First-principles data

When the band of the C-C stretch of CH bonded to two C and Hf (mixed with the bend of CH bonded to two C and Hf; C-C stretch of CH3 bonded to C; the 3rd highest in wavenumber of 3 such; 2 modes per cell) at the reacting site after the step O-H* + Hf(MeCp)2Me(OMe) → O-Hf(MeCp)2Me* + MeOH on α-cristobalite SiO$_{2}$(101) surface with 4.9 single silanol groups per nm² (cell area 1.6 nm²) is calculated with r2SCAN+rVV10 (remark: the product may have lower forms), the ⟨d⟩ of the stretching bonds is 1.414 Å, the k$_{∥}$ (Cartesian, interatomic, along the bond) is 29.3 eV/Å² and the relative contribution of the named vibration to the band is 41 %.

When the transition state for conversion of AlH(CH$_{3}$)$_{2}$ and CH$_{3}$SH into AlH(CH$_{3}$S)(CH$_{3}$) and CH$_{4}$ by homogeneous vapor-phase protonolysis (S = 0 pathway) is calculated with ωB97X-D3(BJ), the H-C distance (forming bond) is 1.54 Å and the Mayer bond order of the forming H-C bond is 0.28.

We ran rev-vdW-DF2 on the reaction Hf(N(CH3)2)3(NH2)(Cp)* → Hf(HN(CH3)2)(N(CH3)2)2Cp(NH)* on Hf/N-terminated HfN(100) (remark: this method puts whole depositions too far uphill) and found that its surface reaction energy ΔE, each adsorbate in its own cell is 0.04 eV.

When the reaction HCl(g) → HCl(surface, split or whole) on 4H-SiC(0001) with one H on each top Si atom, after adsorbing 4.1 HCl per nm² (0.98 nm² surface cell) is calculated with rev-vdW-DF2//r2SCAN+rVV10 (remark: r2SCAN+rVV10 missed its lab check on metals; a rebuilt layer, which a real surface needn't reach; on the hexagonally stacked one of this polytype's two terraces), the cumulative average reaction energy up to this coverage, starting from zero is -0.59 eV and the mean reaction energy between 3.1 nm⁻² and this coverage is -0.69 eV.

When non-polar orthorhombic (Pbcn) HfO2 with Ba on 3.12% of the cation sites and Ta on 6.25% of the cation sites (stress-free, one quasi-random Hf29Ta2BaO64 cell) is calculated with r2SCAN+rVV10 (remark: not checked against measurements), the relative energy (polar Pca2_1 phase = 0) is 43.5 meV per formula unit.

When an O atom (in C4H13HfN2O; bonded to H and Hf; accepting an H bond from O) of the adsorbed product of the step O-Hf(NMe2)3* + H2O → O-Hf(NMe2)2(OH)* + HNMe2 (earlier: Hf(NMe2)4 binds at O-H and loses NMe2 as HNMe2) on a-InGaZnO$_{4}$ (6.9 OH/nm²) (surface coverage 0.86 nm⁻²) is calculated with PBEsol ΔSCF on r2SCAN+rVV10 geometries (remark: not checked against measurements; one small patch, and a learned potential made the glass; the surface is metastable, as it has a lower form; the product may have lower forms), the O 1s BE shift from O with 2 bonded H neighbors in H$_{2}$O vapor is -3.81 eV.

When an In atom (bonded to 5 O and 1 H; to 6 O without the defect; 2.17 Å from the defect) at an O vacancy holding two H (charge +2; as one H on metal and a hydroxyl; the missing O was bonded to 3 In and 1 Ga; nearest metals Ga at 2.0 Å, In at 2.1 Å, In at 2.2 Å, In at 2.4 Å and In at 3.6 Å) in amorphous In-Ga-O with In:Ga = 3:1 is calculated with r2SCAN (remark: such values missed their lab check, which had only other elements; a learned potential made the glass), the C_Q(¹¹⁵In) is 215 MHz and the EFG asymmetry parameter η is 0.51.

We ran PBEsol on random substitution of tungsten by germanium in W (Im-3m, #229) (N$_{defects}$/N$_{sites}$ = 6.0/100) and found that its root mean square deviation (RMSD) of atomic positions from the lattice sites is 0.02 Å and its largest eigenvalue of the strain tensor relative to the volume-matched perfect crystal, in any cell, accurate to within 2 points is 0.1 %.